DFT results

crystal & space group & system & functional & remark & result \\
\hline
BiBr$_{6}$KMg & P312, No. 149 & at 3 GPa & TASK & - & directional harmonic mean hole mass ⟨1/m$_{h}$*⟩⁻¹ 2.736 m_e \\
O$_{4}$Ru & C2/c, No. 15 & at 1 GPa & HSE06+D3 & doubtful & directional harmonic mean hole mass ⟨1/m$_{h}$*⟩⁻¹ 4.293 m_e \\
C$_{6}$H$_{3}$I$_{2}$NO$_{3}$ & P-1, No. 2 & - & LDA & - & directional harmonic mean hole mass ⟨1/m$_{h}$*⟩⁻¹ 1.404 m_e \\
α-KrF2 & I4/mmm & at 1 GPa & r2SCAN+D3(BJ) & doubtful & directional harmonic mean hole mass ⟨1/m$_{h}$*⟩⁻¹ 2.967 m_e \\
GeMg$_{3}$P$_{6}$Si$_{2}$ & C2, No. 5 & - & PBEsol & doubtful & directional harmonic mean hole mass ⟨1/m$_{h}$*⟩⁻¹ 0.752 m_e \\
AgK$_{5}$O$_{2}$Se & P4/mmm, No. 123 & - & PBEsol & doubtful & directional harmonic mean hole mass ⟨1/m$_{h}$*⟩⁻¹ 2.033 m_e \\
FeGa$_{3}$ & P4$_{2}$/mnm, No. 136 & +1.5% uniaxial strain along [100], other dimensions held & r2SCAN & - & directional harmonic mean hole mass ⟨1/m$_{h}$*⟩⁻¹ 1.380 m_e; strain energy 2.203 meV per atom; stress along the uniaxial loading direction (positive for tension) 3.217 GPa \\
AlGeHSr & P3m1, No. 156 & -1% biaxial strain in the (10-10) plane & MS2 & - & directional harmonic mean hole mass ⟨1/m$_{h}$*⟩⁻¹ 1.132 m_e; strain energy 1.542 meV per atom; mean in-plane stress σ$_{∥}$ (positive = tensile) -1.130 GPa \\
B8 BaO & - & on the lattice of RaO & r2SCAN+SOC & - & directional harmonic mean hole mass ⟨1/m$_{h}$*⟩⁻¹ 0.931 m_e \\
KNaCdSnS4 & I-4 & +1.5% shear strain between [100] and [001] & LAK & - & directional harmonic mean hole mass ⟨1/m$_{h}$*⟩⁻¹ 0.999 m_e \\
In3Ga3AsP5 & Pm & - & PBEsol & - & directional harmonic mean hole mass ⟨1/m$_{h}$*⟩⁻¹ 0.194 m_e \\
Na2SrSe2 & P-3m1 & -1% biaxial strain in the (11-20) plane & HSE06 & doubtful: two programs disagree under PBEsol & directional harmonic mean hole mass ⟨1/m$_{h}$*⟩⁻¹ 0.698 m_e \\
ordered Sc$_{2}$Se$_{1.5}$Te$_{1.5}$ & R-3m, No. 166 & +0.75% biaxial strain in the (0001) plane & r2SCAN+D3(BJ) & - & directional harmonic mean hole mass ⟨1/m$_{h}$*⟩⁻¹ 0.340 m_e; strain energy 0.898 meV per atom; mean in-plane stress σ$_{∥}$ (positive = tensile) 0.787 GPa \\
ordered BaZr$_{0.75}$Ti$_{0.25}$O$_{3}$ & P4/mmm, No. 123 & at 4 GPa & r2SCAN & doubtful & directional harmonic mean hole mass ⟨1/m$_{h}$*⟩⁻¹ 1.450 m_e \\
Ga2Al4Sb3As3 & P3m1 & - & r2SCAN & - & directional harmonic mean hole mass ⟨1/m$_{h}$*⟩⁻¹ 0.200 m_e; Hill shear modulus 37.71 GPa; polycrystalline Young's modulus (Hill) 94.41 GPa; elastic stiffness constant C$_{11}$ 118.3 GPa; elastic stiffness constant C$_{12}$ 40.50 GPa \\
Ge$_{6}$Se$_{8}$Sn & R-3, No. 148 & +2.4% shear strain between [1-100] and [0001] & rev-vdW-DF2 & doubtful: the gap is so narrow that the bands may be inverted & directional harmonic mean hole mass ⟨1/m$_{h}$*⟩⁻¹ 0.970 m_e \\